DFT results

compound  symmetry  case  functional  remark  result  measured
Al3P2As  P3m1  -  PBE  -  hole effective mass (harmonic mean over directions) 0.309 m₀; GH 44.60 GPa; Young's modulus (Voigt–Reuss–Hill average) 112.2 GPa; C11 145.1 GPa; C12 47.88 GPa  -
In3AlN4  Pm  uniaxial strain ∥ [100]: +2%, transverse dimensions constant  PBEsol  doubtful: the gap is so narrow that the bands may be inverted  hole effective mass (harmonic mean over directions) 0.114 m₀  -
BaPbCu4O4  I-4m2  -  revPBE  doubtful  hole effective mass (harmonic mean over directions) 2.210 m₀  -
Mo4Se7Te  Pm  (001) biaxial strain, ε∥ = +4.5%, ε⊥ = 0  GFN1-xTB (tight binding)  doubtful: it relaxed to a cell whose proportions differ from the given one's by over 8%  hole effective mass (harmonic mean over directions) 1.306 m₀; E_strain 34.99 meV per atom; mean in-plane stress σ∥ (positive = tensile) 5.702 GPa  -
SnGeSi2O8  Cmm2  (100) biaxial strain, ε∥ = +1.6%, ε⊥ = 0  PBEsol  -  hole effective mass (harmonic mean over directions) 1.434 m₀; E_strain 9.184 meV per atom; mean in-plane stress σ∥ (positive = tensile) 9.974 GPa  -
Sn5S7Se3  P3m1  -  PBE+D3(BJ)  -  hole effective mass (harmonic mean over directions) 0.567 m₀  -
Rb2CaH4  I4/mmm  (110) biaxial strain, ε∥ = -3%, ε⊥ = 0  PBEsol  -  hole effective mass (harmonic mean over directions) 1.201 m₀; E_strain 6.343 meV per atom; mean in-plane stress σ∥ (positive = tensile) -1.646 GPa  -
BiSb5Se3Te6  -  freestanding sheet, ε = +1.5% along the shortest lattice translation, zero transverse strain  PBEsol  -  hole effective mass (harmonic mean over directions) 0.407 m₀; E_strain 1.392 meV per atom; uniaxial stress as force per unit width (positive for tension) 0.985 N/m  -
CdSn2ZnO4  P4mm  at 3 GPa  PBE+D3(BJ)  doubtful: the gap is so narrow that the bands may be inverted  hole effective mass (harmonic mean over directions) 1.128 m₀  -
BaSrHf2O6  R3m  in the unit cell of BaSrTi2O6  PBEsol  -  hole effective mass (harmonic mean over directions) 0.548 m₀  -
AgTaO3  Pm-3m  ε_biax = -3% in the (001) plane  PBE  -  hole effective mass (harmonic mean over directions) 0.826 m₀  -
WMoSe4  -  freestanding sheet, +2.25% uniaxial strain along the shortest lattice vector  revPBE  -  hole effective mass (harmonic mean over directions) 0.518 m₀  -
RbMg4LaAs4  P2/m  -  PBEsol  -  hole effective mass (harmonic mean over directions) 0.279 m₀  -
SnWO5  Pmc21  -  PBEsol  doubtful  hole effective mass (harmonic mean over directions) 2.496 m₀  -
MgCd4ZnS6  P3m1  ε_biax = +1.2% in the (10-10) plane  GLLB-SC  -  hole effective mass (harmonic mean over directions) 0.582 m₀  -
KSn2Br5  I4/mcm  -  PBE  -  hole effective mass (harmonic mean over directions) 1.734 m₀  -
BaCaTi2O6  Imm2  -  PBEsol  doubtful  hole effective mass (harmonic mean over directions) 1.401 m₀  -
InGaAlAs3  Imm2  -  r2SCAN  -  hole effective mass (harmonic mean over directions) 0.147 m₀  -
ScIn2GaN4  Cm  ε_biax = -0.5% in the (001) plane  LDA  doubtful  hole effective mass (harmonic mean over directions) 1.138 m₀  -
LaScO3  P3m1  -  PBE  -  hole effective mass (harmonic mean over directions) 1.895 m₀  -
LiPb2O6I  Fm-3m  ε_biax = +3% in the (111) plane  AM05  doubtful  hole effective mass (harmonic mean over directions) 1.745 m₀  -
rhombohedral BaTiO3  -  -  RPBE  -  hole effective mass (harmonic mean over directions) 1.620 m₀  -
monoclinic NaOH  -  ε_biax = +0.75% in the (010) plane  PW91  doubtful  hole effective mass (harmonic mean over directions) 1.381 m₀  -
Sc3InAl2N6  C2  -  LDA  -  hole effective mass (harmonic mean over directions) 0.527 m₀  -
rutile TiO2  P4_2/mnm  -  WC  -  hole effective mass (harmonic mean over directions) 3.025 m₀  TiO2 (anatase, I41/amd): hole mass = 0.8 m_e
YInGa2Al2P6  Cm  -  LDA  -  hole effective mass (harmonic mean over directions) 0.767 m₀  -
SrBaTi2O6  P4/mmm  -  r2SCAN  doubtful  hole effective mass (harmonic mean over directions) 1.178 m₀  -
InGaAlN3  P3m1  -  PBE  -  hole effective mass (harmonic mean over directions) 0.521 m₀  -
Rb2CaH2Cl2  P4/mmm  on the lattice of K2CaH2Cl2  PBE+D3(BJ)  doubtful  hole effective mass (harmonic mean over directions) 1.857 m₀  -
CrO3  Ama2  ε_biax = -1.2% in the (001) plane  PBE  doubtful  hole effective mass (harmonic mean over directions) 2.572 m₀  -
AsSbSTe2  -  sheet, -1.5% biaxial strain in its plane  AM05  -  hole effective mass (harmonic mean over directions) 0.204 m₀  -
Si2N2O  Cmc21  -1.5% biaxial strain in the (010) plane  PBEsol  doubtful  hole effective mass (harmonic mean over directions) 2.916 m₀  -